Computed values

We ran DFT (PBEsol) on the band of the Ge-H stretch of GeH bonded to Ge and two Si (one mode per cell) at the reacting site before the step Cl* + H* → HCl(g) (at two bonded surface atoms (Ge-Cl and Ge-H)) on otherwise H-saturated Si(110) surface (lateral cell size 1.3 nm²) and found that its harmonic wavenumber is 2016 cm-1.
We ran r2SCAN+rVV10 on the band of the bend of OH bonded to Si (mixed with the rock of CH3 bonded to N; the higher in wavenumber of 2 such; one mode per cell) at the reacting site after the step O-H* + SiMe3(NMe2) → O-SiMe2(NMe2)* + CH4 on amorphous SiO₂ with a surface OH density of 4.1 nm⁻² (lateral cell size 1.5 nm²) (remark: such values missed their lab check in r2SCAN+rVV10; one small patch, and a learned potential made the glass; noisy force constants; the product may have lower forms) and found that its harmonic wavenumber is 1195 cm-1.